1. near-interface Ge dangling bond with three Ge back-bonds at GeO2/Ge(001), 1.5 Å into the Ge from interface 2, total charge 0, reaction: Ge• + NH3 → Ge-NH2 + H: RPBE + transition-state theory with a kT/h prefactor (remark: one path at one site in one model; the bonds that change differ from those named; the released atom ends up bonded, not free; an end point may not be fully relaxed; may include a change elsewhere in the stack; not checked against measurements) log10(k_rev/s⁻¹) with zero-point energy correction at 125 °C 2.4, log10(k_rev/s⁻¹) with zero-point energy correction at 400 °C 6.9
2. Si DB (SiO2≡Si•) near the SiO2/strained Si0.75Ge0.25(110) interface (Si0.75Ge0.25 lattice-matched to Si), 1.4 Å into the amorphous SiO2 from interface 1, total charge 0, reaction: Si• + H2S → Si-SH + H: RPBE + transition-state theory with a kT/h prefactor (remark: one path at one site in one model; the bonds that change differ from those named; the released atom ends up bonded, not free; may include a change elsewhere in the stack; not checked against measurements) log10(k_rev/s⁻¹) with zero-point energy correction at 125 °C -3.8, log10(k_rev/s⁻¹) with zero-point energy correction at 400 °C 3.2
3. a Ge dangling bond (backed by two Si and one Ge) near the interface of SiO2 on relaxed Si0.5Ge0.5(001), 0.5 Å into the Si0.5Ge0.5 from interface 2, total charge 0, reaction: Ge• + NH3 → Ge-NH2 + H: r2SCAN+rVV10 + transition-state theory with a kT/h prefactor (remark: one path at one site in one model; the bonds that change differ from those named; the released atom ends up bonded, not free; not checked against measurements) log10(k_rev/s⁻¹) with zero-point energy correction at 125 °C 9.1, log10(k_rev/s⁻¹) with zero-point energy correction at 400 °C 10.9
4. near-interfacial V_O in an amorphous La2O3/SiO2 bilayer, both layers amorphous, 5.9 Å into the amorphous SiO2 from interface 1, total charge +1, reaction: Si-H-Si → Si-Si + H on a nearby anion: HSE06 + transition-state theory with a kT/h prefactor (remark: one path at one site in one model; the products have a lower arrangement; not checked against measurements) log10(k_rev/s⁻¹) with zero-point energy correction at 125 °C -0.9, log10(k_rev/s⁻¹) with zero-point energy correction at 400 °C 4.9